Simulation summary

TaV2NbO10 (Amm2) by RPBE (remark: doubtful: it includes the strain energy of another functional's geometry) -> energy of formation -2.37 eV/atom
ordered AlP0.4As0.6(11-20) (No. 160), 8.0 Å thick by hybrid DFT (HSE06) -> computed band gap 1.93 eV
Ge2S5Sb2 (No. 164), two-dimensional crystal, 1-layer-thick film by DFT (LDA) -> ionization energy 5.60 eV
InTe (Fm-3m), neutral In-on-Te antisite, 32-atom cell by DFT-PBEsol -> mean outward shift of the defect site's first shell of neighbours -0.060 Å, largest shift of a host atom 0.060 Å